DFT results

- beta-Si3N4 [P63/m], Ta_Si center, M_tot = 0 μ_B at q = -1, M_tot = 1 μ_B at q = -2: DFT-r2SCAN (remark: the spin is unsure; such barriers missed their lab check, and real ones can be far lower) classical electron capture barrier at charge -1 from the configuration coordinate diagram 0.02 eV, Marcus barrier for conduction-band electron capture by the -1 charge state 0.02 eV
- m-HfO2, Ir_Hf center, overall spin moment 1 μB when the defect charge is -4, 0 μB when it is -5, metastable arrangement when it is -5: DD-r2SCAN (remark: one charge is never the lowest (negative U); an unsure charge correction; such barriers missed their lab check, and real ones can be far lower) classical electron capture barrier at charge -4 from the configuration coordinate diagram 0.06 eV, Marcus barrier for conduction-band electron capture by the -4 charge state 0.06 eV
- zinc-blende Si0.5Ge0.5, Fe_Si center, chemically ordered alloy, total spin moment of 4 μ_B in the 0 charge state and 5 μ_B in the -1 charge state: DFT-r2SCAN (remark: the spin is unsure; the carrier changes its orbital on the way; depends on the cell's size; from an extrapolated curve; such barriers missed their lab check, and real ones can be far lower) classical electron capture barrier at charge 0 from the configuration coordinate diagram 1.61 eV
- InGaZnO4 [P2/m], H_i–Li_Zn complex, ordered cations, spin moment of 1 μB in the +1 charge state and 0 μB in the 0 charge state: DFT-HSE06 (remark: such barriers missed their lab check, and real ones can be far lower) classical electron capture barrier at charge +1 from the configuration coordinate diagram 0.53 eV
- alpha-quartz SiO2, Sn_Si–Mg_Si complex, overall spin moment 2 μB when the defect charge is +2, 1 μB when it is +1, metastable arrangement when it is +1: HISS (remark: it has rearranged away from the named sites; the same atoms are lower as another defect; a real capture probably passes through an excited state; such barriers missed their lab check, and real ones can be far lower) Eb,p (classical, CC diagram, q = +1 before capture) 0.06 eV, nonradiative hole capture barrier in the Marcus approximation, charge state +1 before capture 0.06 eV
- monoclinic ZrO2 [P21/c], Te on O's site, on the O site with 4 Zr neighbours at a mean 2.21 Å, net spin 0 μB at charge +6 and 1 μB at charge +5: DFT-r2SCAN (remark: it has rearranged away from the named sites; one charge is never the lowest (negative U); an unsure charge correction; one vibration describes it poorly; the host also self-traps holes; such barriers missed their lab check, and real ones can be far lower) Eb,p (classical, CC diagram, q = +5 before capture) 0.13 eV, nonradiative hole capture barrier in the Marcus approximation, charge state +5 before capture 0.09 eV
- 4H-SiC [P63mc], Mo_i center, M_tot = 1 μ_B at q = +1, M_tot = 0 μ_B at q = 0: HISS (remark: from an extrapolated curve; such barriers missed their lab check, and real ones can be far lower) Eb,p (classical, CC diagram, q = 0 before capture) 2.22 eV
- wurtzite ZnO [P63mc], Mn on Zn's site, net spin 4 μB at charge +1 and 5 μB at charge 0: HISS (remark: from an extrapolated curve; such barriers missed their lab check, and real ones can be far lower) Eb,p (classical, CC diagram, q = 0 before capture) 0.00 eV
- diamond cubic Si, Au_i center, M_tot = 0 μ_B at q = +1, M_tot = 1 μ_B at q = 0: DD-r2SCAN (remark: one charge is never the lowest (negative U); one vibration describes it poorly; from an extrapolated curve; such barriers missed their lab check, and real ones can be far lower) classical electron capture barrier at charge +1 from the configuration coordinate diagram 0.02 eV, Marcus barrier for conduction-band electron capture by the +1 charge state 0.00 eV
- alpha-Al2O3 [R-3c], Sb on Al's site, net spin 1 μB at charge -3 and 0 μB at charge -4, in a metastable form at charge -3: DD-r2SCAN (remark: one charge is never the lowest (negative U); an unsure charge correction; the carrier changes its orbital on the way; such barriers missed their lab check, and real ones can be far lower) classical electron capture barrier at charge -3 from the configuration coordinate diagram 0.02 eV, Marcus barrier for conduction-band electron capture by the -3 charge state 0.03 eV
- HfZrO4 [Pc], vacancy of O, on the O site with 2 Hf + 2 Zr neighbours at a mean 2.19 Å, net spin 1 μB at charge -1 and 0 μB at charge -2: DD-r2SCAN (remark: such barriers missed their lab check, and real ones can be far lower) classical electron capture barrier at charge -1 from the configuration coordinate diagram 0.00 eV, Marcus barrier for conduction-band electron capture by the -1 charge state 0.01 eV
- hexagonal La2O3 [P-3m1], Mn on La's site, net spin 1 μB at charge +3 and 2 μB at charge +2: DD-r2SCAN (remark: the spin is unsure; may be a broken-symmetry spin state; the host also self-traps holes; such barriers missed their lab check, and real ones can be far lower) Eb,p (classical, CC diagram, q = +2 before capture) 0.00 eV, nonradiative hole capture barrier in the Marcus approximation, charge state +2 before capture 0.00 eV